crystal; symmetry; theory; average effective mass of holes with the r²SCAN functional [mₑ]; DOS effective mass of electrons mde [mₑ]; lightest principal electron mass [mₑ]; m*e along the heaviest axis [mₑ]; vertical energy gap from the conduction band edge to the next band up [eV]; density of states effective mass of holes mdh [mₑ]
Mg2CaAs2; P-3m1; a calculation of effective masses (r2SCAN on HSE06's structure, without spin-orbit coupling); 0.42; 1.59; 0.29; 2.28; 2.06; 0.55
ZnMg3O4; Pm-3m; a calculation of effective masses (r2SCAN on HSE06's structure, without spin-orbit coupling); 0.92; 0.30; 0.31; 0.31; 3.96; 6.54
AuAlS2; R-3m; r2SCAN meta-GGA; 0.67; 0.81; 0.28; 0.46; 2.20; 2.71
β-Li3Sb; -; a calculation of effective masses (r2SCAN on HSE06's structure, without spin-orbit coupling); 0.36; 0.81; 0.36; 0.36; 2.34; 2.76
AlGaN2; P3m1; a calculation of effective masses (r2SCAN on HSE06's structure, without spin-orbit coupling); 1.69; 0.25; 0.25; 0.26; 2.84; 2.80
CuTlO2; Cmcm; r2SCAN meta-GGA; 1.32; 7.55; 2.03; 10.53; 0.34; 2.22
Ga2CaN2; P-6m2; a calculation of effective masses (r2SCAN on HSE06's structure, without spin-orbit coupling); 0.39; 0.21; 0.14; 0.27; 2.04; 1.03
CaAu2O4; I41/a; a calculation of effective masses (r2SCAN on HSE06's structure, without spin-orbit coupling); 5.59; 3.54; 1.93; 6.40; 0.87; 15.70